First-principles data

Q: What does r2SCAN meta-GGA give for GaInLi₂Se₂Te₂ (#5)?
A: The average Li-site bond length (4 nearest neighbors) is 2.671 Å.

Q: What does DFT (PBEsol) give for CsLiO₂Pd (#12)?
A: The average Li-site bond length (4 nearest neighbors) is 2.019 Å.